We ran r2SCAN meta-GGA on the lanthanum palladium germanide La2Pd6Ge (R-3m) and found that its average net Bader charge per La atom is 1.59 e, its average net Bader charge per Pd atom is -0.55 e and its average net Bader charge per Ge atom is 0.14 e.

We ran r2SCAN meta-GGA on Mo3Rh5 intermetallic (Cmmm) and found that its average net Bader charge per Mo atom is 0.78 e and its average net Bader charge per Rh atom is -0.47 e.

We ran r²SCAN+rVV10 on the rubidium sodium cerium selenide Rb3NaCe2Se6 (C2/m) and found that its average net Bader charge per Rb atom is 0.79 e, its average net Bader charge per Na atom is 0.86 e, its average net Bader charge per Ce atom is 1.87 e and its average net Bader charge per Se atom is -1.16 e.

We ran r2SCAN meta-GGA on MnNi5 intermetallic (Cm) and found that its average net Bader charge per Mn atom is 0.61 e and its average net Bader charge per Ni atom is -0.12 e.